DFT results

[rev-vdW-DF2] arsenopyrite-type IrN2: calculated widest gap near the Fermi level = 0.380 eV, calculated gap between filled and empty levels = 0.380 eV
[PBEsol] MgZn2Al2 (space group I4/mmm), (100) surface, 11.6 Å film: work function = 4.34 eV
[LDA] TiSnS2Se2 (space group P-3m1), Al substituting for Ti, 1 in 4 (remark: doubtful: it includes the strain energy of another functional's geometry): substitution energy = 1.55 eV
[WC] (100) CrBO4 surface (space group I-4), 4.6 Å film: largest spin moment on one atom = 0.951 μB
[rVV10] ZrTe5 (space group Cmcm), Co_Zr, 1 in 6 (remark: doubtful: the moment doesn't fit the electron count, so bands are partly filled on this k-mesh): calculated gap between filled and empty levels = 0.000 eV
[r2SCAN+rVV10] (100) NbCoP surface (space group Pnma), 12.1 Å film: surface energy = 3.12 J/m2
[WC] Tl2GeF6 (space group Fm-3m) (remark: doubtful: it includes the strain energy of another functional's geometry): formation energy = -2.22 eV/atom
[HSE06] Sn3Ge3Si (space group Imm2): density of states within about 0.4 eV of the Fermi level = 0.038 states/eV per atom
[rVV10] TaTi2Sn2Se10 (space group C2/m), 2D form, 2 layers: work function = 5.59 eV
[r2SCAN] MgHfFe4 (space group F-43m), V_Hf^0, 24-atom cell: density of states within about 0.4 eV of the Fermi level = 0.718 states/eV per atom, spin polarisation near the Fermi level = -49.55 %, net spin moment of the cell = 35.79 μB, largest spin moment on one atom = 2.550 μB
[r2SCAN] (11-20) BaGdO2 surface (space group R-3m), 7.1 Å film: net magnetic moment = 1.98 μB/atom
[HSE06] (100) Ba4As2O surface (space group I4mm), 10.1 Å film (remark: doubtful: it includes the strain energy of another functional's geometry): surface energy = 0.44 J/m2
[PBEsol] (100) TiVAs surface (space group P4/nmm), 5.3 Å film: work function = 4.12 eV
[PBEsol] (110) monoclinic ZnMoO4 surface, 3.6 Å film: ionization energy = 7.63 eV
[MEAM (force field)] Co2Cu5 (space group R-3m): elastic constant C44 = 46.18 GPa, Poisson's ratio (Hill average) = 0.339, longitudinal speed of sound in a polycrystal = 5.184 km/s, transverse speed of sound in a polycrystal = 2.559 km/s, elastic Debye temperature = 377.8 K
[PBEsol] Ba2AgGa4Ge3 (space group P-4m2), Ga_i^0, 30-atom cell: density of states within about 0.4 eV of the Fermi level = 0.342 states/eV per atom
[vdW-DF2] (100) VMoN surface (space group P4/nmm), 4.3 Å film: work function = 4.48 eV
[PBEsol] Ca2Co4Ga5Ge (space group P1), far pair: density of states within about 0.4 eV of the Fermi level = 0.637 states/eV per atom, interaction energy of the pair (negative for attraction) = -0.152 eV
[v2-sregTM] PtPd3Te8 (space group P-3m1): density of states within about 0.4 eV of the Fermi level = 0.467 states/eV per atom
[PET-OMat-S (machine-learned potential)] Pd12In3Sb (space group P4/mmm), H_i^0, 32-atom cell, from the pure elements: formation energy = -0.26 eV
[r2SCAN+SOC] Nb4O5 (space group P42/nmc), Zr substituting for Nb, 1 in 16: density of states within about 0.4 eV of the Fermi level = 0.291 states/eV per atom
[r2SCAN] spinel ZnGa2O4 (space group Fd-3m), Rh_Zn, 1 in 4: substitution energy = 4.11 eV
[PET-OMat-S (machine-learned potential)] chalcopyrite ZnSnP2 (space group I-42d), Y substituting for Sn, 1 in 8: substitution energy = -0.96 eV
[HSE06] Hf5Te4 (space group I4/m), Mo_Hf (12-fold site), 20% Mo: density of states within about 0.4 eV of the Fermi level = 0.372 states/eV per atom